First-principles data

Cl4GaNa (P2_12_12_1), electrons as charge carriers / r²SCAN + SOC / thermoelectric power at 600 K and a carrier density of 1e+21 cm⁻³: -32 μV K⁻¹
Mg3PdSr (Pm-3m) / r²SCAN / Sr-site Vzz: 0.00 ×10²¹ V/m² / Mg-site Vzz: -3.17 ×10²¹ V/m² / η of the EFG at Mg: 0.00 / size of the Mg NMR quadrupolar coupling CQ: 15.3 MHz / highest pure quadrupole resonance frequency of magnesium: 4.58 MHz / Pd-site Vzz: 0.00 ×10²¹ V/m²
BaBiSbO6 (P-31c), N on O's site / DD-RSH-CAM / (-1/+1) defect level above the top of the valence band: 3.41 eV / (-1/+1) defect level below the bottom of the conduction band: 1.53 eV
antiperovskite CSm3Tl, free holes / HSE / thermoelectric power at 900 K and a carrier density of 1e+18 cm⁻³: 23 μV K⁻¹ / thermoelectric power at 900 K and a carrier density of 1e+19 cm⁻³: 25 μV K⁻¹ / thermoelectric power at 900 K and a carrier density of 1e+20 cm⁻³: 50 μV K⁻¹ / thermoelectric power at 900 K and a carrier density of 1e+21 cm⁻³: 137 μV K⁻¹